Simulation summary

| Formula | Case | Method | Remark | Activation barrier (from the adsorbed state) [eV] |
|---|---|---|---|---|
| aminated m-HfO2(001) (3.8 μ-NH2 and 3.8 μ-OH per nm²) | reaction N-H* + MoCl5 → N-MoCl4* + HCl, supercell area of 1.06 nm² | HSE06-D3(BJ)//r2SCAN+rVV10 | r2SCAN+rVV10 missed its lab check on barriers; other bonds change too; the adsorbed molecule has a nearly broken bond; the slab has a lower form | 0.81 |